Calculated properties

β-Ga2O3, complex formed by a lithium dopant on a gallium site and a hafnium dopant on a gallium site, charge 0, spin 1/2, on the Ga site with 6 O at a mean 2.00 Å and the Ga site with 6 O at a mean 2.00 Å, about C1 symmetry, nucleus: Li with 6 O at 1.98 to 2.15 Å, part of the defect, 2.13 Å from the atom with the most spin by PBEsol on HSE06 geometries -> isotropic ⁷Li hyperfine coupling a -1.50 MHz, axial ⁷Li hyperfine coupling b (A∥ = a + 2b) 1.45 MHz, quadrupole coupling eQVzz/h of ⁷Li 0.10 MHz, net spin on the atom (in its Voronoi cell) -0.002 electrons